Computed values

Compound  Space group  Theory  Remark  Result
AuYSi2  P21/m  DFT-r2SCAN  -  closest Si–Si contact distance 2.34 Å; d_NN(Au–Si) 2.41 Å; d_NN(Y–Si) 2.99 Å
WTe3SeBr  P-1  r2SCAN+rVV10  -  Se 4p electron count per atom (filled states) 4.3; VBM-referenced center of mass of the occupied Se 4p partial DOS -3.11 eV; Br 4p electron count per atom (filled states) 5.5; VBM-referenced center of mass of the occupied Br 4p partial DOS -2.42 eV
In2AlAsSe3  Cm  DFT-HSE06  -  calculated minimum direct band gap 1.37 eV; calculated band gap with SOC 1.36 eV
VGe  P213  DFT-r2SCAN  metallic, and in good metals electrons carry most of the heat  electronic contribution to the thermal conductivity at 300 K (Wiedemann–Franz law) 23 W m-1 K-1; Pugh's ratio B/G 2.16; speed of sound (longitudinal) 6.12 km/s; transverse speed of sound 3.27 km/s; mean acoustic wave velocity 3.66 km/s; Debye temp. 450 K; minimum lattice thermal conductivity 1.2 W m-1 K-1